We ran vdW-DF-cx on monoclinic GeAs in C2/m and found that its mass per unit volume is 5.39 g/cm³ and its energy relative to competing phases is -11 meV per atom. When it is measured, the density is 5.37 g/cm³ (SiAs type, directly measured density). When a (110)-oriented surface of tetragonal CoFe4 in I4/m is calculated with DFT-r2SCAN, the γ_surf is 2.60 J m⁻². We ran DFT-r2SCAN on Gd2S3-type Y2O3 in Pnma and found that its modulus of elasticity in shear is 74 GPa and its tensile modulus is 193 GPa. In experiments on Y2O3 (Ia-3), the shear modulus is 65.9 GPa (ceramic, dynamic elastic sphere resonance). In experiments on Y2O3 (bixbyite, Ia-3), the Young's modulus is 175 GPa. We ran HSE06 with spin-orbit coupling on rhombohedral ordered Bi2Te2.5S0.5 in R-3m and found that its difference between the direct and fundamental band gaps (HSE06+SOC) is 0.00 eV and its decrease in the HSE06 bandgap on including SOC is 0.52 eV. We ran DFT-r2SCAN on a (001)-oriented surface of monoclinic Zr8CO3 in C2/m and found that its γ_surf is 1.78 J m⁻². When triclinic ReZr15O32 in P1 is calculated with DFT-r2SCAN, the modulus of elasticity in shear is 91 GPa and the tensile modulus is 239 GPa. When the (210) surface of BeGeN2 in Pna21 is calculated with DFT-r2SCAN (remark: may be polar), the γ_surf is 2.33 J m⁻². We ran the study of doping limits (r2SCAN, against HSE06's band edges) on Ga3O3N in Ima2 and found that its p-type pinning energy relative to the VBM is 2.35 eV and its n-type doping limit (E_CBM − EF) is -0.15 eV. We ran DFT-r2SCAN on trigonal Ti6O in P-31c (spin-unpolarized) and found that its mass per unit volume is 4.73 g/cm³, its cohesive energy (E_coh) is 5.31 eV/atom and its DOS at the Fermi level is 0.529 per eV per atom. When triclinic SnIn5Sb3Te in P1 is calculated with r2SCAN+rVV10, the magnetic moment is 0.00 μB per atom. When cubic ordered VW0.5Mo0.5 in Fm-3m is calculated with DFT-r2SCAN, the cell volume per atom is 14.3 Å³/atom. We ran DFT-r2SCAN on the (010) surface of ZrRh in Cmcm and found that its work function Φ is 3.88 eV. When Y2Ge in P-62m is calculated with DFT-r2SCAN, the incompressibility is 69 GPa. We ran the study of a defect (r2SCAN, against HSE06's band edges) on a Ni interstitial in monoclinic ZrYO3 in C2 and found that its ΔHf of the defect at EF = E_VBM + Eg/2 in its most favorable growth limit is 2.40 eV and its interstitial formation energy at mid-gap (elemental reference) is 1.58 eV. We ran r2SCANh on orthorhombic TiPb2O4 in Pnma and found that its magnetic moment is 0.00 μB per atom. When a (12-1)-oriented surface of triclinic Ag5Mg2Li2 in P-1 is calculated with DFT-r2SCAN, the γ_surf is 0.88 J m⁻². When a (10-10)-oriented surface of hexagonal IrCa2O4 in P-62m is calculated with DFT-r2SCAN, the γ_surf is 1.03 J m⁻². We ran DFT-r2SCAN on orthorhombic Bi2Cs2O5 in Imma and found that its mass per unit volume is 7.41 g/cm³, its energy relative to competing phases is 86 meV per atom, its cohesive energy (E_coh) is 3.49 eV/atom and its DOS at the Fermi level is 0.10 per eV per atom. When monoclinic Lu12Y11MoO48 in Cm is calculated with DFT-r2SCAN (remark: the magnetic order is undecided), the magnetic moment is 0.01 μB per atom. We ran DFT-r2SCAN on a (001)-oriented surface of tetragonal Cd3Mg2TeS4 in I-4m2 and found that its γ_surf is 0.50 J m⁻². When rhombohedral Zn15Cu2Ca2 in R-3m is calculated with DFT-PBEsol, the modulus of elasticity in shear is 42 GPa and the tensile modulus is 109 GPa. When tetragonal Hf3Sr4O10 in I4/mmm is calculated with G0W0@r2SCAN, the theoretical G0W0 band gap is 6.01 eV. We ran DFT-r2SCAN on orthorhombic Ga3IrY4 in Pmm2 and found that its heat of formation is -0.77 eV/atom. We ran DFT-r2SCAN on AgZnGaTe3 in C2221 and found that its mass per unit volume is 5.78 g/cm³, its energy relative to competing phases is 9 meV per atom and its cohesive energy (E_coh) is 2.74 eV/atom. We ran DFT-r2SCAN on monoclinic RhMo2Ti8 in C2/m and found that its magnetic moment is 0.00 μB per atom. When the (10-10) surface of SrMg2Cu9 in P63/mmc is calculated with DFT-r2SCAN, the γ_surf is 1.14 J m⁻². When orthorhombic CdAsP in I2_12_12_1 is calculated with derived from a search for surface states (r2SCAN) (remark: may differ on a face or cut of like energy), the surface-to-bulk band gap ratio (semilocal DFT) is 38 %. When a (111)-oriented surface of cubic CdHf3N in Pm-3m is calculated with DFT-r2SCAN, the γ_surf is 1.85 J m⁻². When CsCl-type OsZr is calculated with DFT (LDA), the heat of formation is -0.53 eV/atom. We ran DFT-r2SCAN on Al31TaO48 in R3 and found that its cell volume per atom is 8.6 Å³/atom. We ran DFT-r2SCAN on hexagonal Lu3C2Sb in P6_3/mmc and found that its heat of formation is -0.68 eV/atom. When tetragonal Nb5C4 in I4/m is calculated with DFT-r2SCAN, the modulus of elasticity in shear is 163 GPa and the tensile modulus is 404 GPa.